DFT results

m-HfO<sub>2</sub>, interstitial F atom paired with an interstitial H atom (F<sub>i</sub>–H<sub>i</sub>), spin-polarized, total moment 1 μB at charge state -1 and 0 μB at charge state -2, not the lowest-energy structure but a metastable one at charge state -1; r²SCAN (remark: one charge is never the lowest (negative U); the pair isn't bound at some charges; from an extrapolated curve; such barriers missed their lab check, and real ones can be far lower); classical barrier for electron capture at charge state -1 (configuration-coordinate diagram): 0.03 eV